DFT results

Calculations on Ag12Ti5SnS18 (C2221, No. 20) with HSE06 hybrid DFT yield a calculated band gap with spin-orbit coupling of 1.07 eV.